Compound, Space group, Case, Theory, Lattice thermal conductivity within one 100 nm grain (a) [W/(m K)], Lattice thermal conductivity within one 100 nm grain (b) [W/(m K)], Lattice thermal conductivity within one 100 nm grain (c) [W/(m K)]
CaMg2F6, C2/m, at 600 K, DFT (r2SCAN), 2.1, 3.1, 2.1
stillwellite-type PrGeBO5, P31, at 300 K, DFT (r2SCAN), 2.0, 2.0, 3.9
Ag2PSbSr2, "P-6m2, #187", absolute temperature 300 K, r2SCAN+rVV10, 1.4, 1.4, 0.77
RhSSb, "Pca21, #29", absolute temperature 300 K, DFT (r2SCAN), 8.7, 7.1, 9.9
La2O2Te, P63/mmc, at 600 K, DFT (r2SCAN), 2.6, 2.6, 2.8
NiGaF6, R-3, at 300 K, r2SCAN+U, 7.2, 7.2, 9.8
Zr3O3N2, Cmc21, at 600 K, DFT (r2SCAN), 4.2, 3.0, 3.8
BiO6ScZn2, "R3, #146", absolute temperature 600 K, DFT (r2SCAN), 1.6, 1.6, 1.6
Ca7CuO12Pt2, "C2, #5", absolute temperature 300 K, DFT (r2SCAN), 2.6, 1.9, 2.7
BaGa2Te4, "Cccm, #66", absolute temperature 300 K, r2SCAN+rVV10, 1.9, 1.1, 0.82
Rb2Ti(IO3)6, R-3, at 300 K, DFT (r2SCAN), 1.0, 1.0, 1.1
AuLaO2, "Immm, #71", absolute temperature 600 K, DFT (r2SCAN), 2.6, 2.5, 4.2
LaInS3, P21/m, at 300 K, r2SCAN+rVV10, 1.7, 2.4, 1.2
NiO6Sr3Zn, "R-3c, #167", absolute temperature 300 K, r2SCAN+U, 2.9, 2.9, 4.2
Mn4O15Sr7, "P21/c, #14", absolute temperature 600 K, r2SCAN+U, 1.1, 1.2, 1.3
IrO6SnSr, "P-31c, #163", absolute temperature 600 K, DFT (r2SCAN), 2.6, 2.6, 1.4
In2S4Sr, "Cccm, #66", absolute temperature 300 K, r2SCAN+rVV10, 2.7, 1.3, 1.4
AsBa2MgP, "Cmc21, #36", absolute temperature 600 K, r2SCAN+rVV10, 1.4, 0.63, 0.84
GaGeSe, R-3m, at 600 K, r2SCAN+rVV10, 6.0, 6.0, 0.51
CaGeLi2O4, "I-42m, #121", absolute temperature 300 K, DFT (r2SCAN), 6.6, 6.6, 4.2
Rb2Tl2PdO6, C2/m, at 600 K, DFT (r2SCAN), 1.5, 1.4, 0.85
CrO6SmTe, "P-31c, #163", absolute temperature 300 K, r2SCAN+U, 6.7, 6.7, 5.3
CoO6Sb2, "P-31m, #162", absolute temperature 600 K, r2SCAN+U, 4.6, 4.6, 3.5
CoCr3Mg2S8, "R-3m, #166", absolute temperature 300 K, DFT (r2SCAN), 8.8, 8.8, 9.2